First-principles data

crystal  system  functional  remark  result
non-crystalline Si2N2O  reaction Si-N + HF → Si-F + H-N of one molecule with one Si-N bond, at one 1.63 Å bond picked for a low transition state, with the attacked Si bonded to 3 N and 1 O, and the leaving N to 2 Si at an angle of 126° to the bond  r²SCAN+rVV10  a learned potential made the glass  calculated gamma-point energy gap of the simulation cell before exposure to the molecule 3.21 eV
porous organosilicate glass (SiCOH) with two methyl groups to three Si (modelled as Si27C18O45H54)  reaction Si-O + HBr → Si-Br + H-O of one molecule with one Si-O bond, at one 1.62 Å bond picked as typical, with the attacked Si bonded to 3 O and 1 C, and the leaving O to 2 Si at an angle of 141° to the bond  PBE0-D3(BJ) on r²SCAN+rVV10 geometries  the glass is a bond-switching model  calculated gamma-point energy gap of the simulation cell before exposure to the molecule 7.82 eV; calculated E_g(Γ) of the cell in the reactant complex 7.40 eV; calculated Γ-point band gap of the cell at the transition state 6.68 eV; calculated E_g (supercell, Γ, product state) 7.44 eV
hydrogenated amorphous silicon (a-Si:H) containing 10% hydrogen (H12Si108 supercell)  reaction Si-H + H2O → Si-OH + H2 of one molecule with one Si-H bond, at one 1.5 Å bond picked for a low product, with the attacked Si bonded to 1 H and 3 Si, and the leaving H to 1 Si  PBE0-D3(BJ) on r²SCAN+rVV10 geometries  a learned potential made the glass  calculated gamma-point energy gap of the simulation cell before exposure to the molecule 2.23 eV; calculated E_g(Γ) of the cell in the reactant complex 2.23 eV; calculated Γ-point band gap of the cell at the transition state 2.25 eV; calculated E_g (supercell, Γ, product state) 2.23 eV
Si-rich hydrogenated amorphous silicon nitride (a-SiN:H, 13 at.% H, Si52N56H16 supercell)  reaction Si-H + H2O → Si-OH + H2 of one molecule with one Si-H bond, at one 1.49 Å bond picked for a low transition state and for a low product, with the attacked Si bonded to 2 H and 2 N, and the leaving H to 1 Si  PBE0-D3(BJ) on r²SCAN+rVV10 geometries  the glass is a bond-switching model  calculated gamma-point energy gap of the simulation cell before exposure to the molecule 3.99 eV; calculated E_g(Γ) of the cell in the reactant complex 3.96 eV; calculated Γ-point band gap of the cell at the transition state 4.03 eV; calculated E_g (supercell, Γ, product state) 3.99 eV
amorphous AlN  reaction Al-N + HF → Al-F + H-N of one molecule with one Al-N bond, at one 1.99 Å bond picked as typical, with the attacked Al bonded to 4 N, and the leaving N to 4 Al at angles of 102°, 103° and 126° to the bond  PBE0-D3(BJ) on r²SCAN+rVV10 geometries  a learned potential made the glass; the molecule falls apart with no barrier  calculated E_g (supercell, Γ, product state) 4.53 eV
amorphous carbon-doped silicon oxide (SiCOH) with a methyl/Si molar ratio of unity (represented by Si22C22O33H66)  reaction Si-CH3 + H2 → Si-H + CH4 of one molecule with one Si-CH3 bond, at one 1.86 Å bond picked for a low transition state, with the attacked Si bonded to 2 O and 2 C, and the leaving C to 3 H and 1 Si at angles of 110°, 111° and 112° to the bond  r²SCAN+rVV10  the glass is a bond-switching model  calculated gamma-point energy gap of the simulation cell before exposure to the molecule 5.91 eV; calculated E_g(Γ) of the cell in the reactant complex 5.97 eV; calculated Γ-point band gap of the cell at the transition state 4.76 eV; calculated E_g (supercell, Γ, product state) 6.16 eV
amorphous SiOCN with 11 at.% H (Si40O40N18C10H14 model)  reaction Si-N + HF → Si-F + H-N of one molecule with one Si-N bond, at one 1.72 Å bond picked as typical, with the attacked Si bonded to 2 O and 2 N, and the leaving N to 3 Si at angles of 122° and 127° to the bond  PBE0-D3(BJ) on r²SCAN+rVV10 geometries  the glass is a bond-switching model; the attacked bond doesn't fully break  calculated Γ-point band gap of the cell at the transition state 5.89 eV; calculated E_g (supercell, Γ, product state) 5.82 eV
non-crystalline HfAl2O5  reaction Hf-O + H2O → Hf-OH + H-O of one molecule with one Hf-O bond, at one 3.89 Å bond picked for a low transition state and for a low product, with the attacked Hf bonded to 6 O, and the leaving O to 1 Al and 2 Hf at angles of 64°, 67° and 134° to the bond  r²SCAN+rVV10  a learned potential made the glass; the molecule falls apart with next to no barrier; the attacked bond doesn't fully break  calculated E_g (supercell, Γ, product state) 4.63 eV
non-crystalline Si3N4  reaction Si-N + H2 → Si-H + H-N of one molecule with one Si-N bond, at one 1.75 Å bond picked as typical, with the attacked Si bonded to 4 N, and the leaving N to 3 Si at angles of 113° and 123° to the bond  PBE0-D3(BJ) on r²SCAN+rVV10 geometries  a learned potential made the glass  calculated gamma-point energy gap of the simulation cell before exposure to the molecule 5.17 eV; calculated E_g(Γ) of the cell in the reactant complex 5.18 eV
amorphous SiOₓ with x = 1.5 (modelled as Si44O66)  reaction Si-O + HF → Si-F + H-O of one molecule with one Si-O bond, at one 1.64 Å bond picked as typical, with the attacked Si bonded to 4 O, and the leaving O to 2 Si at an angle of 124° to the bond  PBE0-D3(BJ) on r²SCAN+rVV10 geometries  the glass is a bond-switching model  calculated gamma-point energy gap of the simulation cell before exposure to the molecule 5.01 eV; calculated E_g(Γ) of the cell in the reactant complex 4.97 eV; calculated E_g (supercell, Γ, product state) 5.03 eV
amorphous HfO2  reaction Hf-O + HF → Hf-F + H-O of one molecule with one Hf-O bond, at one 2.08 Å bond picked for a low transition state, with the attacked Hf bonded to 6 O, and the leaving O to 3 Hf at angles of 106° and 147° to the bond  PBE0-D3(BJ) on r²SCAN+rVV10 geometries  a learned potential made the glass  calculated gamma-point energy gap of the simulation cell before exposure to the molecule 6.44 eV
non-crystalline Si4O5N2  reaction Si-N + HF → Si-F + H-N of one molecule with one Si-N bond, at one 1.73 Å bond picked as typical, with the attacked Si bonded to 2 O and 2 N, and the leaving N to 3 Si at angles of 131° and 131° to the bond  r²SCAN+rVV10  a learned potential made the glass; the highest of 2 saddles; the attacked bond doesn't fully break; a higher saddle may lie on the way  calculated Γ-point band gap of the cell at the transition state 4.05 eV
a-SiCN:H with 21 at.% H (modeled as Si46N32C26H28)  reaction Si-N + NH3 → Si-NH2 + H-N of one molecule with one Si-N bond, at one 1.86 Å bond picked as typical, with the attacked Si bonded to 2 N and 2 C, and the leaving N to 3 Si at angles of 117° and 128° to the bond  PBE0-D3(BJ) on r²SCAN+rVV10 geometries  the glass is a bond-switching model; this glass's gap and easiest reactions may be those of defects; a higher saddle may lie on the way  calculated Γ-point band gap of the cell at the transition state 3.32 eV
non-crystalline HfSiO4  reaction Hf-O + H2 → Hf-H + H-O of one molecule with one Hf-O bond, at one 1.94 Å bond picked for a low transition state and for a low product, with the attacked Hf bonded to 7 O, and the leaving O to 2 Hf at an angle of 122° to the bond  r²SCAN+rVV10  a learned potential made the glass  calculated gamma-point energy gap of the simulation cell before exposure to the molecule 4.79 eV; calculated E_g(Γ) of the cell in the reactant complex 4.96 eV
hydrogenated amorphous silicon carbide (a-SiC:H, 42 at.% H, Si40C44H60 cell)  reaction Si-Si + HF → Si-F + H-Si of one molecule with one Si-Si bond, at one 2.49 Å bond picked for a low product, with the attacked Si bonded to 1 H, 2 C and 1 Si, and the leaving Si to 3 C and 1 Si at angles of 98°, 107° and 135° to the bond  PBE0-D3(BJ) on r²SCAN+rVV10 geometries  the glass is a bond-switching model  calculated gamma-point energy gap of the simulation cell before exposure to the molecule 4.47 eV; calculated E_g(Γ) of the cell in the reactant complex 4.46 eV; calculated Γ-point band gap of the cell at the transition state 3.80 eV; calculated E_g (supercell, Γ, product state) 4.55 eV
amorphous SiO2 with one OH group to six Si (modelled as Si36O75H6)  reaction Si-OH + H2 → Si-H + H2O of one molecule with one Si-OH bond, at one 1.6 Å bond picked for a low product, with the attacked Si bonded to 4 O, and the leaving O to 1 H and 1 Si at an angle of 118° to the bond  PBE0-D3(BJ) on r²SCAN+rVV10 geometries  the glass is a bond-switching model; the highest of 2 saddles  calculated Γ-point band gap of the cell at the transition state 7.09 eV